Calculated properties

We ran r2SCAN on Ta2V3Al (#166) and found that its field gradient Vzz (Ta) is -2.77 ×10²¹ V/m², its field gradient's asymmetry (Ta) is 0.00, its quadrupole coupling size (Ta) is 212 MHz, its highest NQR line (Ta) is 45.5 MHz, its field gradient Vzz (V) is 3.81 ×10²¹ V/m² and its field gradient's asymmetry (V) is 0.10.